Task: estimate the r2SCAN meta-GGA result for InAg<sub>7</sub>Ba<sub>2</sub> in P-4m2, no. 115.
Answer: per-atom electron population of the occupied Ba(5p) states 6.0, E<sub>F</sub>-referenced center of mass of the occupied Ba 5p partial DOS -13.99 eV, per-atom electron population of the occupied Ag(4d) states 9.9, E<sub>F</sub>-referenced center of mass of the occupied Ag 4d partial DOS -4.82 eV, per-atom electron population of the occupied In(5s) states 1.6 and E<sub>F</sub>-referenced center of mass of the occupied In 5s partial DOS -5.29 eV

Q: What does r2SCAN meta-GGA give for Ga<sub>7</sub>AgCa<sub>2</sub> in P4mm, no. 99?
A: The interband imaginary permittivity ε″ at 0.5 eV is 20, the interband imaginary permittivity ε″ at 0.75 eV is 25, the interband imaginary permittivity ε″ at 1 eV is 19, the interband imaginary permittivity ε″ at 1.25 eV is 20, the interband imaginary permittivity ε″ at 1.5 eV is 26 and the interband imaginary permittivity ε″ at 2 eV is 29.